Calculations on the CoSi2(111) slab with one Zr atom substituted at the Co site 0.7 Å below its Si-terminated surface with rev-vdW-DF2 yield a height h of Zr above the top atoms of the bare surface of 0.01 Å, an off-site relaxation distance of zirconium of 0.69 Å, a nearest-neighbor Zr–Si distance of 2.68 Å, a Bader charge on Zr of 1.30 e and a largest shift in a host atom's position of 0.68 Å.
Calculations on InGaZnO4:Nb (R3m, 25% substitution on the Zn site, [Nb] = 3.1×10²¹ cm⁻³) (layered Ga/Zn ordering, periodically repeated neutral impurities, r2SCAN lattice of the pure host crystal, spin-orbit coupling not included) with TASK on r2SCAN geometries (remark: not checked against measurements) yield a Fermi level relative to the conduction band minimum of the undoped host at the same electron concentration with a jellium background of 1.933 eV.
With dielectric-dependent range-separated hybrid r2SCAN, we obtain for an adatom of O on free-standing monolayer SnO a favored charge state with the Fermi energy at the gap centre of 0.00 e, a highest accessible stable charge state q of 2 e and a lowest accessible stable charge state q of -2 e.
With PBEsol ΔSCF on r2SCAN geometries, we obtain for the point defect Ti_W in 2H-tungsten(IV) selenide (2H polytype, at the measured lattice, charge 0, atom: W with 6 Se at 2.51 to 2.53 Å, 3.3 Å from the defect) (remark: such values missed their lab check, which had only other elements; the ground state's spin is unsure) a W 4f core-level binding energy shift from the defect-free crystal of -0.25 eV.
Calculations on the aqueous cleavage of the Si-O bond of Si(OH)-O at a corner of the prism Si6O9, on the edge between its two triangles, whose other corners bear H (a cluster model of SiO2) by H3PO4 (3 additional explicit H₂O, etchant at 1 mol L⁻¹, alternative pathway (associative) rather than the lowest found) with PBE0-D3(BJ)/SMD//B3LYP-D4 (remark: this method missed its lab check) yield a Gibbs free energy barrier at 25 °C (largest rise from the reactants or any preceding minimum) of 86.6 kJ/mol.
Calculations on N on O's site in HfZrO4 (space group Pc) (polar orthorhombic phase, Hf and Zr in alternate (001) planes, charge 0, spin 1/2, on the O site with 2 Hf and 1 Zr at a mean 2.11 Å, about C1 symmetry, nucleus: O with 2 Zr at 2.13 to 2.26 Å and 2 Hf at 2.14 to 2.24 Å, 2.78 Å from the atom with the most spin) with HSE (remark: this charge is never the stable one) yield a ¹⁷O Fermi contact term of -11.4 MHz, an A_dip(¹⁷O) (A∥ = A_iso + 2A_dip) of -4.40 MHz, a ¹⁷O quadrupole coupling constant of -1.55 MHz, an EFG asymmetry parameter η of 0.29, a local spin population from Voronoi analysis of 0.026 electrons and a local s-channel spin population (PAW-sphere projection) of 0.001 electrons.
Calculations on the point defect Br_Nb in cubic columbium (space group No. 229) with PBEsol + defect scattering theory yield a residual resistivity increase per at.% of defects, dilute limit of 5.95 μΩ cm per at.%.
With PBEsol ΔSCF on r2SCAN+rVV10 geometries, we obtain for a surface Ru atom (bonded to 6 Al and 4 Ru, and to O of the adsorbate; level with the adsorbate-free surface's top heavy atom) beside reacted Si(OEt)4 (split into C6H15O3Si (on Al and Ru) and C2H5O (on Al and Ru)) on clean (110)-oriented RuAl surface (areal coverage of 1.00 per square nanometer) (remark: its lab check passed, but had no case like this; its calibration, in a metal, may not carry over; other products may be lower) an EB(Ru 3d5/2) (EF = 0, calibrated to one experimental line) of 278.77 eV.
With r2SCAN+rVV10, we obtain for the etch step (*Si)GeCl3 + HF(g) → *SiH + GeCl3F(g) (HF breaking the last Ge-Si back bond) on Si(111) capped by a monolayer of H, one on each topmost Si (surface unit cell of 1.15 nm²) (remark: not checked against measurements) a pre-reaction adsorption energy, negative for a bound state of -0.27 eV, a ΔE (separated reactants → separated products) of 0.24 eV, a reaction energy from the separated reactants to the adsorbed products, before desorption of -0.01 eV and a desorption energy of the volatile product of 0.24 eV.
Calculations on the reaction AsH3(g) → AsH2* + H* (dissociative adsorption) at the two atoms of one dimer (bare Ge and bare Ge) on clean Si(001)-(2×1) (surface cell area 2.36 nm²) with transition-state theory on RPBE//r2SCAN+rVV10 (remark: r2SCAN+rVV10 missed its lab check on barriers; the adsorbed state is at another site) yield a lg(k/s⁻¹), adsorbed state → TS, at 400 °C of 6.9, a lg(k/s⁻¹), adsorbed state → TS, at 600 °C of 8.2 and a lg(k/s⁻¹), adsorbed state → TS, at 800 °C of 9.0.
Calculations on a bilayer of MoSSe (S-Mo-Se from the bottom) on WSe2 in AbA AbA stacking (stacking listed bottom to top, anions in uppercase, layers strained to a common in-plane lattice constant) with rev-vdW-DF2 (remark: not checked against measurements; sensitive to the choice of valence shells) yield an E − E(AbA BcB) of 81.15 meV per unit cell and a vdW gap d_vdW (atomic plane to atomic plane) of 3.695 Å.
Calculations on the reaction O-H* + Hf(OiPr)4 → O-Hf(OiPr)3* + iPrOH (Hf(OiPr)4 = tetraisopropoxohafnium) on amorphous Ta2O5 with 4.7 OH per nm² (1.27 nm² cell, gas at 10 Pa) with transition-state theory on rev-vdW-DF2//r2SCAN+rVV10 (remark: not checked against measurements; an upper limit; one patch of a glass that a learned potential made; the path is probably at a poor site; the slab has a lower form) yield an Arrhenius activation energy of the gaseous product's desorption step, 250 °C of 0.45 eV and a base-10 logarithm of the product desorption rate constant in s⁻¹ at 250 °C of 12.8.
Calculations on AlMe2(OiPr) adsorbed on amorphous SiO2 with 4.1 OH per nm² (0.69 intact molecules per nm²) with r2SCAN+rVV10 (remark: one small patch, and a learned potential made the glass; the surface is metastable, as it has a lower form; at best metastable, as a reacted form is lower in r2SCAN+rVV10) yield a shortest bond from adsorbate Al to surface O of 1.82 Å, a shortest bond from adsorbate O to surface Si of 1.73 Å, a largest adsorption-induced change in Al-O bond length of 0.189 Å and a largest adsorption-induced change in C-O bond length of 0.061 Å.
With harmonic transition-state theory on RPBE//rev-vdW-DF2, we obtain for the reaction AlCl* → Al* + Cl* on the Al/Sc-terminated Al3Sc(111) surface a base-10 logarithm of the forward reaction rate constant in s⁻¹ at 200 °C of 7.3, a base-10 logarithm of the forward reaction rate constant in s⁻¹ at 300 °C of 8.2, a base-10 logarithm of the forward reaction rate constant in s⁻¹ at 400 °C of 8.9, a log10 of the reverse rate constant in s⁻¹ at 300 °C, per site at unit coverages of 10.6 and a log10 of the reaction probability per incident gas molecule at 300 °C of 0.0.
With r2SCAN+rVV10, we obtain for the reaction O-H* + Zr(NEtMe)4 → O-Zr(NEtMe)3* + HNEtMe (first ligand exchange) on α-Al2O3(0001), hydroxylated, 15.3 bridging OH groups/nm² (surface cell area 1.37 nm²) (remark: not checked against measurements; includes a rearrangement after desorption; other bonds change too) a desorption energy of the gas-phase product of -0.87 eV.
With transition-state theory on ωB97M-V//r2SCAN+rVV10, we obtain for the reaction O-H* + HfCl4 → O-HfCl3* + HCl at a full inhibitor layer of (dimethylamino)trimethylsilane (bound by SiMe3(NMe2) + H* → SiC3H9* + C2H7N; 3.0 per nm²), less one molecule per cell, on hydroxylated (-111) surface of monoclinic ZrO2, with 4.5 bridging OH groups per nm² (10 Pa gas pressure, 1.33 nm² cell) (remark: not checked against measurements; with estimated vibrations) an Arrhenius activation energy of the reaction from the adsorbed state at 250 °C of 0.82 eV, a log10 k_fwd (k_fwd in s⁻¹, adsorbed reactant) at 250 °C of 5.2, a log kb (base 10, backward reaction, s⁻¹) at 250 °C of 7.8 and a log10 of the reaction probability at 250 °C of 0.0.